DFT-r2SCAN gives monoclinic Sr2P6O17 in P2_1, #4 a P–O nearest-neighbor distance of 1.46 angstrom and a Sr–O nearest-neighbor distance of 2.47 angstrom.

r2SCAN+U+rVV10 gives VF4 in Pmna a V–F nearest-neighbor distance of 1.73 angstrom.

DFT-r2SCAN gives rhombohedral calcium gold aluminum germanide CaAuAl4Ge2 in R-3m, #166 an Al–Ge nearest-neighbor distance of 2.56 angstrom, an Au–Al nearest-neighbor distance of 2.58 angstrom and a Ca–Ge nearest-neighbor distance of 3.05 angstrom.

r2SCAN+rVV10 predicts that Ti2TeSe3 in C2/m has a Ti–Se nearest-neighbor distance of 2.51 angstrom and a Ti–Te nearest-neighbor distance of 2.78 angstrom.

DFT-r2SCAN predicts that monoclinic titanium niobium carbide TiNb2C3 in C2/m, #12 has a Ti–C nearest-neighbor distance of 2.19 angstrom and a Nb–C nearest-neighbor distance of 2.20 angstrom.

DFT-r2SCAN predicts that orthorhombic ruthenium iridium oxide RuIrO4 in Cmmm, #65 has a Ru–O nearest-neighbor distance of 1.95 angstrom and an Ir–O nearest-neighbor distance of 1.96 angstrom.

DFT-r2SCAN predicts that tetragonal Cd2SnSiP4 in I-4, #82 has a Si–P nearest-neighbor distance of 2.26 angstrom, a Sn–P nearest-neighbor distance of 2.52 angstrom and a Cd–P nearest-neighbor distance of 2.56 angstrom.

r2SCAN+U gives monoclinic MnV2O6 a V–O nearest-neighbor distance of 1.67 angstrom and a Mn–O nearest-neighbor distance of 2.08 angstrom.